We ran DFT-r2SCAN on Pb on Si's site in zinc-blende GeSi (space group F-43m) (ordered model, neutral) and found that its distance between Pb and its 4 nearest Ge neighbours is 2.63 angstrom and its harmonic lead–germanium stretch constant for the 4 closest germanium atoms is 7.3 eV/Å².
We ran DFT-PBEsol on Pb_Ge in germanium (Ge) (uncharged) and found that its distance between Pb and its 4 nearest Ge neighbours is 2.64 angstrom.